Simulation summary

formula, case, method, remark, electronic reaction energy [eV], reaction free energy with each gas at 1 bar (200 °C) [eV], reaction free energy with each gas at 1 bar (300 °C) [eV], reaction free energy with each gas at 1 bar (400 °C) [eV]
reaction Ir(cod)Cp(g) + 69/2 O3(g) → Ir(s) + 13 CO2(g) + 69/2 O2(g) + 17/2 H2O(g), "cod: 1,5-cyclooctadiene", optB88-vdW//rev-vdW-DF2, "this method missed its lab check, putting depositions too far uphill", -119.33, -133.17, -136.18, -139.12
the reaction WCl5(g) + 5/3 (CH3)2NNH2(g) → W(s) + 5/3 CH3NCH2(g) + 5/6 N2(g) + 5 HCl(g), -, optB88-vdW//rev-vdW-DF2, "this method missed its lab check, putting depositions too far uphill", 1.81, -2.08, -2.75, -3.43
"balanced reaction 5 Ti(C6H6)2 + 6 SiH3Cl → Ti5Si3 + 10 C6H6 + 3 SiH2Cl2 + 6 H2 (solid Ti5Si3, all other species gaseous)", -, r²SCAN+rVV10//rev-vdW-DF2, "this method missed its lab check, putting depositions too far uphill", -6.32, -10.97, -11.91, -12.86
reaction 1/2 [ScBr3]2(g) + 4 SiH4(g) → ScSi(s) + 3 SiH3Br(g) + 7/2 H2(g), -, r²SCAN+rVV10//rev-vdW-DF2, "this method missed its lab check, putting depositions too far uphill", 1.37, 0.24, 0.02, -0.20
reaction NiCp(NO)(g) + 6/5 SiH3Cl(g) → NiSi(s) + 4/5 CpH(g) + 1/5 SiCl2(g) + CO(g) + 4/5 HCl(g) + NH3(g), -, RPBE//rev-vdW-DF2, "this method missed its lab check, putting depositions too far uphill", -1.81, -2.79, -3.02, -3.24
reaction MoOF4(g) + 5/3 CH3CH(CH3)OH(g) → Mo(s) + 3/2 CH3C(CH3)O(g) + 1/2 CO2(g) + 1/6 H2O(g) + 4 HF(g), -, rev-vdW-DF2, "this method missed its lab check, putting depositions too far uphill", 2.99, 0.37, -0.14, -0.64
the reaction Cu(hfac)(vtms)(g) + 2 Al(CH3)3(g) → CuAl2(s) + vtms(g) + 11/16 CF2CCHCCF(g) + 63/16 CH3F(g) + 2 CO(g) + 13/8 CH4(g), "hfac: hexafluoroacetylacetonate, vtms: vinyltrimethylsilane, SiC5H12", rev-vdW-DF2, "this method missed its lab check, putting depositions too far uphill", 4.28, -0.12, -1.00, -1.86
reaction Cu(hfac)(cod)(g) → Cu(s) + 41/4 C(s) + CO2(g) + 7/4 CH4(g) + 6 HF(g), "cod: 1,5-cyclooctadiene, hfac: hexafluoroacetylacetonate", optB88-vdW//rev-vdW-DF2, "this method missed its lab check, putting depositions too far uphill", -5.81, -11.36, -12.41, -13.46